DFT results

Co24Ni5 in I-43m
functional: DFT (r2SCAN)
elastic shear modulus: 60.7 GPa
elastic modulus: 166 GPa
negative ratio of transverse to axial strain: 0.37
mass density: 9.00 g/cm³
incompressibility K: 211 GPa
elastic anisotropy (universal index): 0.85

InPt2Pu2 in P4/mbm
functional: DFT (r2SCAN)
elastic shear modulus: 35.8 GPa
elastic modulus: 96.1 GPa
negative ratio of transverse to axial strain: 0.34
mass density: 14.5 g/cm³
incompressibility K: 100 GPa
elastic anisotropy (universal index): 0.36

Ni(IO3)2·4H2O in P21/c
functional: r²SCAN+rVV10
elastic shear modulus: 16.6 GPa
elastic modulus: 41.4 GPa
negative ratio of transverse to axial strain: 0.25
mass density: 3.73 g/cm³
incompressibility K: 25.6 GPa
elastic anisotropy (universal index): 1.1

Cu2H2KO10S2 in C2/m
functional: DFT (r2SCAN)
elastic shear modulus: 22.3 GPa
elastic modulus: 56.1 GPa
negative ratio of transverse to axial strain: 0.26
mass density: 3.36 g/cm³
incompressibility K: 36.4 GPa
elastic anisotropy (universal index): 0.72

Ta3Nb4Ru in P4/mmm
functional: DFT (r2SCAN)
elastic shear modulus: 61.9 GPa
elastic modulus: 169 GPa
negative ratio of transverse to axial strain: 0.36
mass density: 12.1 g/cm³
incompressibility K: 205 GPa
elastic anisotropy (universal index): 0.03

TaW in P4/nmm
functional: DFT (r2SCAN)
elastic shear modulus: 103 GPa
elastic modulus: 271 GPa
negative ratio of transverse to axial strain: 0.32
mass density: 18 g/cm³
incompressibility K: 254 GPa
elastic anisotropy (universal index): 0.03

Ga3HfIr2NiZr2 in Amm2
functional: DFT (r2SCAN)
elastic shear modulus: 69.2 GPa
elastic modulus: 183 GPa
negative ratio of transverse to axial strain: 0.32
mass density: 11.3 g/cm³
incompressibility K: 168 GPa
elastic anisotropy (universal index): 2.1

BCa2Pt6Sn in R-3m
functional: DFT (r2SCAN)
elastic shear modulus: 51.5 GPa
elastic modulus: 137 GPa
negative ratio of transverse to axial strain: 0.33
mass density: 12.3 g/cm³
incompressibility K: 134 GPa
elastic anisotropy (universal index): 0.50

Cd2Tm in P6/mmm
functional: DFT (r2SCAN)
elastic shear modulus: 36.3 GPa
elastic modulus: 91.9 GPa
negative ratio of transverse to axial strain: 0.26
mass density: 9.33 g/cm³
incompressibility K: 63.1 GPa
elastic anisotropy (universal index): 0.33

Ba2CuGa3 in Pmm2
functional: DFT (r2SCAN)
elastic shear modulus: 20.0 GPa
elastic modulus: 51.7 GPa
negative ratio of transverse to axial strain: 0.29
mass density: 5.45 g/cm³
incompressibility K: 40.8 GPa
elastic anisotropy (universal index): 0.22

Ag2F8IrPd in P-1
functional: DFT (r2SCAN)
elastic shear modulus: 8.2 GPa
elastic modulus: 22.9 GPa
negative ratio of transverse to axial strain: 0.39
mass density: 6.26 g/cm³
incompressibility K: 29.5 GPa
elastic anisotropy (universal index): 17

BaPd4In2Sn in R-3m
functional: DFT (r2SCAN)
elastic shear modulus: 20.0 GPa
elastic modulus: 54.7 GPa
negative ratio of transverse to axial strain: 0.37
mass density: 8.58 g/cm³
incompressibility K: 64.8 GPa
elastic anisotropy (universal index): 0.67

Ba4Cu2O7 in P21/c
functional: DFT (r2SCAN)
elastic shear modulus: 42.6 GPa
elastic modulus: 110 GPa
negative ratio of transverse to axial strain: 0.29
mass density: 6.28 g/cm³
incompressibility K: 88.7 GPa
elastic anisotropy (universal index): 0.15

lithium niobate in Pnma
functional: DFT (r2SCAN)
elastic shear modulus: 103 GPa
elastic modulus: 239 GPa
negative ratio of transverse to axial strain: 0.16
mass density: 4.66 g/cm³
incompressibility K: 115 GPa
elastic anisotropy (universal index): 0.54
measured: LiNbO3 (R3c): shear modulus = 68 GPa, Young's modulus = 170 GPa, bulk modulus = 115.4 GPa (single crystal, 298 K, constant E, Reuss value from measured single-crystal elastic constants); LiNbO3 (ilmenite, R3c): density = 4.628 g/cm³ (single crystal); LiNbO3 (trigonal, R3c): Poisson's ratio = 0.261 (single crystal, 298 K, Hill average of single-crystal constants, adiabatic, ultrasonic pulse)

ZrZnGe in I4/mmm
functional: DFT (r2SCAN)
elastic shear modulus: 62.2 GPa
elastic modulus: 159 GPa
negative ratio of transverse to axial strain: 0.28
mass density: 7.31 g/cm³
incompressibility K: 118 GPa
elastic anisotropy (universal index): 0.76

LaPd4Sr3 in P4/mmm
functional: DFT (r2SCAN)
elastic shear modulus: 20.6 GPa
elastic modulus: 54.1 GPa
negative ratio of transverse to axial strain: 0.32
mass density: 6.76 g/cm³
incompressibility K: 49.0 GPa
elastic anisotropy (universal index): 0.47